We ran r²SCAN and HSE06 on La3MnInS7 [No. 173] and found that its frequency of the strongest IR mode is 181 1/cm, its IIR of the strongest band is 1152 km/mol, its combined IR intensity of all vibrational modes is 6031 km/mol and its highest polar LO phonon frequency is 371 1/cm.

When CuSbO3F [P-1] (at 300 K) is calculated with r²SCAN, the 50% quantile of the κL-weighted phonon frequency distribution for a 100 nm grain size is 76 1/cm and the 90% quantile of the κL-weighted phonon frequency distribution for a 100 nm grain size is 251 1/cm.